Computed values

At the r²SCAN+rVV10//rev-vdW-DF2 level, the reaction Ta((CH3)3CN)(N(CH3)2)(NH3)* → Ta((CH3)3CN)(N(CH3)2)* + NH3* on N-terminated ε-TaN(10-11) (remark: the same calculation in rev-vdW-DF2 missed its lab check) shows an activation energy from the adsorbed reactant of 0.86 eV.

At the rev-vdW-DF2 level, the dissociation of adsorbed CO2 into adsorbed CO and O on Ru(0001) (remark: this method missed its lab check) shows an activation energy from the adsorbed reactant of 0.28 eV and an apparent activation energy relative to the gas-phase reactant of -0.22 eV.

At the RPBE//rev-vdW-DF2 level, the dissociation of adsorbed SiClN(C(CH3)(NCH(CH3)2))(CH(CH3)2) into adsorbed iPr-amd and adsorbed SiCl on Ni/Si-terminated NiSi(111) (iPr-amd: N,N'-diisopropylacetamidinate) (remark: the surface itself rearranges) shows an activation energy from the adsorbed reactant of 0.73 eV.

At the rev-vdW-DF2 level, the dissociation of Al(N(CH3)2)2F* into Al(N(CH3)2)2* and F* on Al/Rh-terminated RhAl(110) (remark: this method missed its lab check) shows an activation energy from the adsorbed reactant of 0.96 eV and an apparent activation energy relative to the gas-phase reactant of -1.79 eV.

At the RPBE//rev-vdW-DF2 level, the reaction Ir(CH2CHCHCH2)(Cp)* → Ir(CH2CHCCH2)(Cp)* + H* on Ir(111) (remark: the reactant is unbound in this method, so this means little) shows an activation energy from the adsorbed reactant of 0.42 eV.

At the rev-vdW-DF2 level, the reaction Mo(C6H6)2* → Mo(cyclo[CCHCHCHCHCH])(C6H6)* + H* on Mo(110) (remark: this method missed its lab check) shows an activation energy from the adsorbed reactant of 0.67 eV and an apparent activation energy relative to the gas-phase reactant of -1.36 eV.

At the RPBE//rev-vdW-DF2 level, the fragmentation of adsorbed Al(CH3)2F into Al(CH3)F and CH3 adspecies on Al-terminated Al3Ta(110) (remark: the saddle has no imaginary mode on a rigid slab) shows an activation energy from the adsorbed reactant of 0.44 eV and an apparent activation energy relative to the gas-phase reactant of -0.32 eV.

According to optB88-vdW//rev-vdW-DF2, the reaction CH2CC* → CH2* + C2* on Si-terminated MnP-type RhSi(011) (axes b < a < c) (remark: the same calculation in rev-vdW-DF2 missed its lab check) has an activation energy from the adsorbed reactant of 1.17 eV.